Simulation summary

When AgCs2CuF6 (I4/mmm, no. 139) is calculated with r²SCAN, the formation enthalpy is -2.24 eV/atom.